{"formula": "triclinic TaY2Te5", "sg": "P-1, triclinic", "xc": "r2SCAN+rVV10", "E_f [eV per atom]": -1.15}
{"formula": "orthorhombic Ge3MoN4", "sg": "Pmc21, orthorhombic", "xc": "r2SCAN+rVV10", "E_f [eV per atom]": -0.30}
{"formula": "monoclinic AlHgSiSb3", "sg": "Pm, monoclinic", "xc": "r2SCAN+rVV10", "E_f [eV per atom]": -0.03}
{"formula": "triclinic ZnGeC", "sg": "P-1, triclinic", "xc": "r²SCAN", "E_f [eV per atom]": 0.06}
{"formula": "orthorhombic ordered Ba0.5Sr0.5AuAs", "sg": "Pmma, orthorhombic", "xc": "r2SCAN+rVV10", "E_f [eV per atom]": -1.06}
{"formula": "rhombohedral TiCd2F6", "sg": "R-3, rhombohedral", "xc": "r2SCAN+U", "E_f [eV per atom]": -2.83}
{"formula": "monoclinic VTe2 (vanadium ditelluride)", "sg": "C2/m, monoclinic", "xc": "r2SCAN+rVV10", "E_f [eV per atom]": -0.45}
{"formula": "SrPt3Se4", "sg": "Pm-3n", "xc": "r2SCAN+rVV10", "E_f [eV per atom]": -0.76}
{"formula": "orthorhombic AlMn2Nd2GeSi2", "sg": "Amm2, orthorhombic", "xc": "r²SCAN", "E_f [eV per atom]": -0.65}
{"formula": "hexagonal CuCs2O2", "sg": "P6/mmm, hexagonal", "xc": "r2SCAN+U+rVV10", "E_f [eV per atom]": -0.92}
{"formula": "tetragonal Al8Ni7Mg15O15", "sg": "P4/mmm, tetragonal", "xc": "r²SCAN", "E_f [eV per atom]": -2.16}
{"formula": "monoclinic ZnYbCl5", "sg": "C2/m, monoclinic", "xc": "r²SCAN", "E_f [eV per atom]": -1.91}
{"formula": "triclinic Fe2SrSiO5", "sg": "P-1, triclinic", "xc": "r2SCAN+U", "E_f [eV per atom]": -2.42}
{"formula": "monoclinic ScGeNbO6", "sg": "P21/c, monoclinic", "xc": "r²SCAN", "E_f [eV per atom]": -2.80}
{"formula": "Fe2O(SO4)2·8H2O", "sg": "P-1", "xc": "r2SCAN+U+rVV10", "E_f [eV per atom]": -1.26}
{"formula": "tetragonal IrMn2O6", "sg": "P42/mnm, tetragonal", "xc": "r2SCAN+U", "E_f [eV per atom]": -1.57}
{"formula": "TiSnO2", "sg": "R-3m", "xc": "r2SCAN+U+rVV10", "E_f [eV per atom]": -2.26}
{"formula": "orthorhombic Hf2MnCaSe6", "sg": "Fdd2, orthorhombic", "xc": "r²SCAN", "E_f [eV per atom]": -1.53}
{"formula": "tetragonal Mn6WSc2", "sg": "I41/amd, tetragonal", "xc": "r²SCAN", "E_f [eV per atom]": 0.02}
{"formula": "tetragonal InCu6", "sg": "P4/nmm, tetragonal", "xc": "r²SCAN", "E_f [eV per atom]": 0.02}
{"formula": "rhombohedral Sn2Ba", "sg": "R-3m, rhombohedral", "xc": "r²SCAN", "E_f [eV per atom]": -0.64}
{"formula": "tetragonal GaZnFe2", "sg": "P4/mmm, tetragonal", "xc": "r²SCAN", "E_f [eV per atom]": -0.07}
{"formula": "monoclinic Mo2FeMgO8", "sg": "P2, monoclinic", "xc": "r2SCAN+U", "E_f [eV per atom]": -2.12}
{"formula": "triclinic MoTaSe4", "sg": "P-1, triclinic", "xc": "r2SCAN+rVV10", "E_f [eV per atom]": -0.79}